We ran PBEsol on hexagonal Sc$_{2}$SeS(11$\bar{2}$0) in P6$_{3}$/mmc, hexagonal (t$_{film}$ = 9.2 Å) and found that its work function is 3.1 eV.

We ran PBEsol on Zn substituting for Al in trigonal AlCrF$_{6}$ in P$\bar{3}$1c, trigonal (1 of 6 replaced) and found that its net spin moment of the cell is 17 μB and its largest spin moment on one atom is 2.321 μB.

When orthorhombic Al$_{4}$MoTi(110) in Imma, orthorhombic (t$_{film}$ = 8.2 Å) is calculated with HSE06 (remark: doubtful: it includes the strain energy of another functional's geometry), the surface energy is 1.9 J/m2.

We ran AM05 on Be substituting for Sn in Ca2SnO4 in Pbam (1 in 4) (remark: doubtful) and found that its calculated widest gap near the Fermi level is 2.255 eV. In the lab, undoped Ca2SnO4 (Pbam) shows a band gap of 5.05 eV.